First-principles data

Ga2Al2WCrTi4 (space group P2/m) (2:2 superlattice) was studied in PBEsol, where its V/N equals 15.6 A^3/atom.